| Compound | Case | Functional | Remark | IR intensity per cell from the dynamic dipole normal to the surface [km/mol] |
|---|---|---|---|---|
| hydroxylated α-cristobalite SiO2(101) (single silanols, 4.9 OH/nm²) | band of the bend of OH bonded to Hf and Si (one mode per cell) at the reacting site before the step O-HfBr3* + H2O → O-HfBr2(OH)* + HBr (earlier: HfBr4 binds at O-H and loses Br as HBr), simulation cell of 1.6 nm² | r2SCAN+rVV10 | not checked against measurements | 130 |
| β-Si3N4(10-10) with surface densities of 4.5 nm⁻² for NH2 and 4.5 nm⁻² for NH | band of the bend of NH bonded to Hf and Si (one mode per cell) at the reacting site after the step N-H* + HfCl4 → N-HfCl3* + HCl, simulation cell of 1.3 nm² | PBEsol | not checked against measurements; the product may have lower forms | 68 |